First-principles data

Calculations on AlGaTe$_{3}$ (space group Cc, #9) with DFT (LDA) (remark: doubtful: it includes the strain energy of another functional's geometry) yield a formation energy per atom of -0.31 eV atom⁻¹.
With DFT (PBEsol), we obtain for CsCaInBr6 (space group P312) a Hill-averaged shear modulus G$_{H}$ of 4.13 GPa, a modulus of elasticity (Hill average) of 11.12 GPa, a C$_{11}$ of 21.64 GPa, a C$_{12}$ of 12.27 GPa and a C$_{13}$ of 8.83 GPa.